Calculated properties

Formula & Symmetry & Functional & Magnetic moment per atom [μ_B/atom] \\
\hline
YbMnF5 & C2/c & r²SCAN+U & 0.57 \\